First-principles data

- gas-phase dissociative ionization e⁻ + BMe2(SiMe3) → BMe(SiMe3)⁺ + CH3 + 2 e⁻: PBE0-D3(BJ)//ωB97X-D3(BJ) (remark: not checked against measurements) thermochemical threshold at 0 K 10.15 eV
- gas-phase dissociative electron attachment e⁻ + V(OH)(OEt)3 → V(OEt)3⁻ + OH: B2GP-PLYP-D3(BJ)//ωB97X-D3(BJ) (remark: not checked against measurements) thermochemical threshold at 0 K 3.42 eV